Simulation summary

formula & symmetry & functional & remark & formation energy [eV/atom] \\
\hline
monoclinic Al$_2$Au$_5$ & C2/c, monoclinic & DFT (PBEsol) & - & -0.29 \\
Ta3W2CN4 & P3m1 & r2SCAN meta-GGA & - & -0.83 \\
orthorhombic AsIn$_6$Sb$_5$ & Pmm2, orthorhombic & SCAN & doubtful: it includes the strain energy of another functional's geometry & -0.19 \\
HfTi2Si3 & P-1 & HSE06 hybrid DFT & doubtful: it includes the strain energy of another functional's geometry & -0.82 \\
tetragonal FeIrMnPd & I-4m2, tetragonal & RPA@PBEsol & doubtful: it includes the strain energy of another functional's geometry & -0.19 \\
cubic Ag$_3$PTe$_4$ & P-43m, cubic & HSE06 hybrid DFT & doubtful: it includes the strain energy of another functional's geometry & 0.00 \\
tetragonal CoGe$_3$Lu & I4mm, tetragonal & DFT (PBEsol) & - & -0.49 \\
trigonal As$_5$B$_2$In$_4$Sb & P3m1, trigonal & SevenNet-0 (machine-learned potential) & - & 0.17 \\
MnCo2Ni & P4/mmm & DFT (PBEsol) & - & 0.02 \\
monoclinic C$_{14}$H$_{20}$AgF$_{12}$N$_2$O$_2$ & P2/c, monoclinic & BEEF-vdW & doubtful: it includes the strain energy of another functional's geometry & -0.65 \\
monoclinic P$_8$Si$_3$Sn$_3$ & Pm, monoclinic & r2SCAN meta-GGA & - & 0.11 \\
orthorhombic CoMoTaTi & Imm2, orthorhombic & vdW-DF-cx & doubtful: it includes the strain energy of another functional's geometry & -0.07 \\
triclinic Ag$_2$CaPbSSe$_3$ & P1, triclinic & DFT (PBEsol) & - & -0.54 \\
orthorhombic CBr$_4$ (carbon tetrabromide) & Fdd2, orthorhombic & rev-vdW-DF2 & - & -0.01 \\
tetragonal MnPt$_6$Zn & P4/mmm, tetragonal & SCAN & doubtful: it includes the strain energy of another functional's geometry & -0.49 \\
tetragonal GeNi$_5$Si & P4/mmm, tetragonal & r2SCAN meta-GGA & - & -0.34 \\